DFT results

## GaInO3 [R32], -0.5% biaxial strain in the (11-20) plane
PET-OMAD-S (machine-learned potential) results
energy relative to the unstrained cell: 0.453 meV/atom
mean in-plane stress, positive in tension: -1.335 GPa

## tungsten disulfide, two-dimensional (2D) nanosheet, -2% biaxial strain in its plane
GFN1-xTB (tight binding) results
energy relative to the unstrained cell: 10.80 meV/atom
mean in-plane stress, positive in tension: -3.032 N/m

## Li2PtPdZn4 [R-3m], -3% uniaxial strain along [11-20]
MACE-MPA-0 (machine-learned potential) results
energy relative to the unstrained cell: 0.264 meV/atom
uniaxial stress, positive in tension: 0.268 GPa

## marcasite-type ruthenium diarsenide, +1.5% uniaxial strain along [010]
WC results
energy relative to the unstrained cell: 4.122 meV/atom
uniaxial stress, positive in tension: 5.013 GPa

## TiPbBa2O6 [Pmm2], -3.6% uniaxial strain along [100], other dimensions held
PBEsol results
energy relative to the unstrained cell: 16.03 meV/atom
uniaxial stress, positive in tension: -9.493 GPa

## fcc aluminum, +1% biaxial strain in the (001) plane
MEAM (force field) results
energy relative to the unstrained cell: 0.740 meV/atom
mean in-plane stress, positive in tension: 0.901 GPa

## TiRuIrAl [P4mm], +1.5% uniaxial strain along [001]
PBEsol results
energy relative to the unstrained cell: 3.164 meV/atom
uniaxial stress, positive in tension: 5.284 GPa

## Ga3AsSb2 [P3m1], +3.6% uniaxial strain along [1-100]
PET-MAD-S 1.6 (machine-learned potential) results
energy relative to the unstrained cell: 9.010 meV/atom
uniaxial stress, positive in tension: 3.009 GPa

## ordered W0.5Mo0.5O3, two-dimensional (2D) nanosheet, -1% biaxial strain in its plane
PBE results
energy relative to the unstrained cell: 3.470 meV/atom
mean in-plane stress, positive in tension: -2.781 N/m

## Hg2Cd4SeS5 [P3m1], +1.5% biaxial strain in the (11-20) plane
PBE results
energy relative to the unstrained cell: 3.033 meV/atom
mean in-plane stress, positive in tension: 1.191 GPa

## GaAlIn2O6 [Cm], -4.5% biaxial strain in the (100) plane, other dimensions held
PBEsol results
energy relative to the unstrained cell: 62.38 meV/atom
mean in-plane stress, positive in tension: -19.08 GPa

## 3C-silicon carbide, +3% biaxial strain in the (111) plane, other dimensions held
EDIP (force field) results
energy relative to the unstrained cell: 32.47 meV/atom
mean in-plane stress, positive in tension: 16.12 GPa

## gallium phosphide [R-3m], -1% biaxial strain in the (11-20) plane
PBE results
energy relative to the unstrained cell: 2.400 meV/atom
mean in-plane stress, positive in tension: -1.733 GPa

## ordered Mg0.5Zn0.5Cl2 [C2/m], -1.6% biaxial strain in the (100) plane
r2SCAN+D4 results
remark: doubtful: it includes the strain energy of another functional's geometry
energy relative to the unstrained cell: 3.122 meV/atom

## 2H-gallium arsenide, +2.25% shear strain between [11-20] and [1-100]
r2SCAN results
energy relative to the unstrained cell: 1.690 meV/atom
shear stress: 1.071 GPa

## AlPN2, two-dimensional (2D) nanosheet, -0.8% biaxial strain in its plane
PBE+D4 results
energy relative to the unstrained cell: 2.529 meV/atom
mean in-plane stress, positive in tension: -2.593 N/m